DFT results

At the r²SCAN+rVV10 level, CO on a free-standing WS2 monolayer (associative (non-dissociative) adsorption at 0.72 nm⁻²) shows a d_min(C_ads···S_surf), nonbonded of 3.53 angstrom and a maximum adsorption-induced C–O bond length change of 0.001 angstrom.
According to r²SCAN+rVV10, pyridine adsorbed on a free monolayer of MoS2, with one top S in 16 missing (associative (non-dissociative) adsorption at 0.72 nm⁻²) has a d_min(C_ads···S_surf), nonbonded of 3.38 angstrom.